| Compound | System | Theory | Remark | Reaction energy (each species adsorbed separately) [eV] |
|---|---|---|---|---|
| the reaction CH2C(O)CHC(CH2)O* → CH2C(O)CHC(CH)O* + H* on Ru(0001) precovered with 3.9 O per nm² | 1.02 nm² cell | r2SCAN+rVV10//rev-vdW-DF2 | not checked against measurements | 1.04 |
| scission of surface-bound CH2NH into surface-bound CH2 and NH on Mo(321) | - | rev-vdW-DF2 | not checked against measurements | -0.76 |